compound	symmetry	theory	V/N [Å³/atom]
BaMgS2O8	P-3m1	DFT-r2SCAN	14.0